Calculated properties

HfPtSi (Pnma, #62), neutral platinum vacancy (VPt), 24-atom cell, from the pure elements | DFT (r2SCAN) | formation energy E_f 3.06 eV